[PET-OMat-S (machine-learned potential)] BiYbSb (Amm2, orthorhombic), (010) surface plane, 6.9 Å thin film: surface energy = 0.64 J/m2
[PBEsol] Hg2K (Imma, orthorhombic), (110) surface plane, 10.8 Å thin film: surface energy = 0.32 J/m2